DFT results

According to ωB97M-V//ωB97X-D3(BJ), the gas-phase reaction HF + cyclo[OSiH2OSiH2] → HOSiH2OSiH2F (second reactant: a molecular model of a siloxane ring of two Si; surface modeled: silica) (remark: not checked against measurements) has an activation enthalpy at 298 K (from separated reactants, singlet path) of 23.7 kJ/mol. At the PW6B95-D3(BJ)//ωB97X-D3(BJ) level, the gas-phase abstraction Rh(acac)3 + OH → Rh(CH3C(O)CHC(CH2)O)(acac)2 + H2O (acac: acetylacetonate) (remark: the same calculation in ωB97M-V missed its lab check on activation energies) shows an activation enthalpy at 298 K (from separated reactants, doublet path) of -18.1 kJ/mol. According to ωB97M(2)//PBE0-D3(BJ), the gas-phase reaction Ti(C5Me5)(NMe2)3 → Ti(C5Me5)H(NMe2)2 + MeN=CH2 (remark: not checked against measurements) has an activation enthalpy at 298 K (one step) of 204.4 kJ/mol. At the r2SCAN-D4//PBE0-D3(BJ) level, the gas-phase reaction CH2CHOH → C2H2 + H2O (remark: the same calculation in ωB97M-V missed its lab check on main-group barriers) shows an activation enthalpy at 298 K (one step) of 323.5 kJ/mol.